Computed values

## YRh2Sn in I4/mmm, No. 139
RPA@r²SCAN results
E_form: -0.84 eV atom⁻¹